Calculated properties

## Ga$_3$SbTe$_2$ in P$\bar{3}$m1
optB86b-vdW results
DOS within ~0.2 eV of E$_F$: 0.383 states/eV per atom